Simulation summary

Crystal; Space group; System; Method; Remark; ΔEf [eV]
VB3; R-3m; neutral B interstitial, 32-atom cell, V-rich; PBEsol; -; 2.82
TiAgAl3; R3m; neutral Ti vacancy, 35-atom cell, from the pure elements; PBEsol; -; 2.34
triclinic Ag3Sc3Mg2; P-1; neutral Ag_Sc (next to 6 Ag, 4 Mg and 4 Sc), 32-atom cell, chemical potentials of the pure elements; WC; doubtful: it includes the strain energy of another functional's geometry; 0.33
monoclinic Ga6PAs4Sb; Cm; neutral As_Ga (site 6 of 6), 36-atom cell, chemical potentials of the pure elements; HSE06; doubtful: it includes the strain energy of another functional's geometry; 2.36
orthorhombic CuSr; Pnma; neutral V_Cu (site 2 of 2), 32-atom cell, Cu-rich growth conditions; r2SCAN; -; 0.38
monoclinic ZnNaSO4F; C2/c; neutral V_Na, 32-atom cell, chemical potentials of the pure elements; r2SCAN; -; 5.67
tetragonal AuNiSr2N; P4/mmm; neutral V_N, 30-atom cell, chemical potentials of the pure elements; PET-OMat-S (machine-learned potential); -; 2.63
NaSeAsS; Cc; neutral O interstitial, 32-atom cell, from the pure elements; LDA; doubtful: it includes the strain energy of another functional's geometry; -1.35